When MgO (Fm-3m) is measured, the ionisation energy is 6.7 eV (MIES). We ran GGA-PBEsol on the (11-20) surface of wurtzite MgO [P63mc] (9.9 Å film) and found that its ionization energy is 5.64 eV.
We ran vdW-DF-cx on FeS (iron monosulfide) [P4/nmm, #129] and found that its density of states within about 0.4 eV of the Fermi level is 0.595 states/eV per atom.
We ran LDA on Sc<sub>2</sub>InGa<sub>2</sub>N<sub>5</sub> (scandium indium gallium nitride) [Imm2, #44] (remark: doubtful) and found that its hole mass (harmonic mean over directions) is 0.505 m_e.
In experiments on bulk In2O3 (corundum (α), R-3c), the optical gap is 3.7 eV. We ran HSE06@PBE on a (0001)-oriented corundum-type diindium trioxide surface (film thickness 9.8 Å) and found that its calculated band gap is 2.80 eV.
We ran LDA on MoSeTe [P6<sub>3</sub>mc, #186] and found that its energy of formation is -0.51 eV/atom.
When a (11-20)-oriented SnCSi<sub>6</sub> surface [R3m, #160] (film thickness 3.7 Å) is calculated with GGA-PBEsol, the ionization energy is 4.74 eV.
When a neutral N monovacancy (V<sub>N</sub>) (next to 4 Hf and 2 Ti) in HfTi<sub>2</sub>N<sub>3</sub> (hafnium titanium nitride) [I4/mmm, #139] (supercell size: 30 atoms, reference: pure elements) is calculated with GGA-PBEsol, the defect formation energy is 3.45 eV.
We ran PET-OMat-S (machine-learned potential) on a neutral Al-on-Ga antisite defect (Al<sub>Ga</sub>) in CuPt-ordered GaAlAs<sub>2</sub> (supercell size: 28 atoms, reference: pure elements) and found that its defect formation energy is -0.29 eV.